We ran r2SCAN+rVV10 on hexagonal ZrMo₃₁S₆₄ in P6̄m2, no. 187 and found that its formation energy per atom is -1.00 eV/atom.

When Ba3Nb2S7 in I4/mmm is calculated with r²SCAN, the formation energy per atom is -1.84 eV/atom.

When MgAl₂O₄ spinel is calculated with PBE0, the formation energy per atom is -3.12 eV/atom. As measured, it has a formation enthalpy of -2299.3 kJ/mol (spinel, 298 K).

We ran r2SCAN+U on tetragonal CrSnSbO₆ in P4₂nm, no. 102 and found that its formation energy per atom is -1.99 eV/atom.

When PmAlSi in I41md is calculated with r²SCAN, the formation energy per atom is -0.74 eV/atom.

When tetragonal Li₂CdSnTe₄ in I4̄, no. 82 is calculated with r2SCAN+rVV10, the formation energy per atom is -0.64 eV/atom.

When LiInCr4S8 in F-43m is calculated with r2SCAN+U, the formation energy per atom is -0.99 eV/atom.

When SrCa3Ti4O12 in Pm is calculated with r²SCAN, the formation energy per atom is -3.44 eV/atom.

We ran r²SCAN on cubic V₄Mo₃Al in Im3̄m, no. 229 and found that its formation energy per atom is -0.19 eV/atom.

When Ba2BiFeS5 in Pnma is calculated with r2SCAN+rVV10, the formation energy per atom is -1.45 eV/atom.

We ran GGA-PBEsol on hexagonal La₅Bi₃ in P6₃/mcm, no. 193 and found that its formation energy per atom is -0.86 eV/atom.

We ran r2SCANh on triclinic Pb₂₄HfTi₇O₄₀ in P1, no. 1 and found that its formation energy per atom is -1.93 eV/atom.

When orthorhombic GaOF in Pnma, no. 62 is calculated with r²SCAN, the formation energy per atom is -2.43 eV/atom.

When cubic TaSn in P2₁3, no. 198 is calculated with r²SCAN, the formation energy per atom is 0.05 eV/atom.

When monoclinic Cd₃Ga₂Te₆ in C2, no. 5 is calculated with r²SCAN, the formation energy per atom is -0.49 eV/atom.

We ran r²SCAN on tetragonal LiSrN in P4₂/mmc, no. 131 and found that its formation energy per atom is -0.61 eV/atom.

We ran r2SCAN+rVV10 on tetragonal Pd₂AuGa in I4/mmm, no. 139 and found that its formation energy per atom is -0.42 eV/atom.

We ran HSEsol on Zn8Ge8BiSb15 in C2 and found that its formation energy per atom is -0.03 eV/atom.

We ran HSE on calcite-type MgCO₃ and found that its formation energy per atom is -2.12 eV/atom. In the lab, it shows a formation enthalpy of -266 kcal/mol (298 K).

We ran r²SCAN on monoclinic Cu₈Sn₃VSe₄S₈ in Cm, no. 8 and found that its formation energy per atom is -0.45 eV/atom.

We ran GGA-PBEsol on rhombohedral Hf₄N₃ in R3m, no. 160 and found that its formation energy per atom is -1.62 eV/atom.

When orthorhombic CuInSnS₃ in Cmc2₁, no. 36 is calculated with HSE06+D3, the formation energy per atom is -0.51 eV/atom.

We ran r²SCAN on tau-boride Ta₂Co₂₁B₆ and found that its formation energy per atom is -0.20 eV/atom.

We ran HSE on monoclinic LiLa(CN₂)₂ in P2₁/m, no. 11 and found that its formation energy per atom is -0.77 eV/atom.

We ran HSE on orthorhombic PbSnO₄ in Cmmm, no. 65 and found that its formation energy per atom is -1.20 eV/atom.

When tetragonal Sc₂Ni₂Sn in P4/mbm, no. 127 is calculated with r²SCAN, the formation energy per atom is -0.59 eV/atom.

When tetragonal Ti₂Pt in I4/mmm, no. 139 is calculated with r²SCAN, the formation energy per atom is -0.76 eV/atom.

We ran r²SCAN on monoclinic Ca₂PuRu₂ in C2/c, no. 15 and found that its formation energy per atom is -0.14 eV/atom.

When monoclinic Y₂Hf₂N₃ in C2/m, no. 12 is calculated with GGA-PBEsol, the formation energy per atom is -1.64 eV/atom.

When Ti5Rh6In in P-3m1 is calculated with r2SCAN+rVV10, the formation energy per atom is -0.77 eV/atom.

We ran r2SCAN+rVV10 on monoclinic In₂ThSe₃ in P2₁/m, no. 11 and found that its formation energy per atom is -1.12 eV/atom.

We ran r2SCAN+rVV10 on tetragonal HfAl₂Ge in I4/mmm, no. 139 and found that its formation energy per atom is -0.40 eV/atom.